Li2SnO3 (Cmc21), (100) surface, 5.0 Å film | optB88-vdW | EA: 3.75 eV
Mg3TiNi4 (P4/mmm), Cu substituting for Ni (9-fold site), 1 in 16 | PBEsol | energy of substitution: 0.52 eV